Formula  Symmetry  Functional  Remark  Energy of mixing from HfCl4 and ZrCl4 in the P2/c structure [meV/atom]
ZrHfCl8  P2  DFT-r2SCAN  doubtful: it includes the strain energy of another functional's geometry  -0.034